{"compound": "the transition state of the gas-phase oxidative addition IrCl(CO)3 + CH3OH → IrH(CH3O)Cl(CO)3", "system": "singlet path", "method": "ωB97X-D3(BJ)", "O-H distance (breaking bond) [Å]": 1.38, "O-H Mayer bond order (breaking bond)": 0.35, "Ir-O distance (forming bond) [Å]": 2.10, "Ir-O Mayer bond order (forming bond)": 0.48, "Ir-H distance (forming bond) [Å]": 1.66, "Ir-H Mayer bond order (forming bond)": 0.56}